DFT results

Task: estimate the HISS result for a Ga dangling bond with two As and one O back-bond near the Al2O3/Ga-terminated GaAs(001) interface (0.8 Å into the GaAs from interface 1, the upper cation-terminated (001) face of GaAs against Al2O3, total charge +1, reaction: Ga-H → bare Ga + H in a nearby bond) (remark: one path at one site in one model; the bonds that change differ from those named; not checked against measurements).
Answer: energy of the transition state relative to the neutral passivated site alone and a hole at the valence edge of GaAs 1.25 eV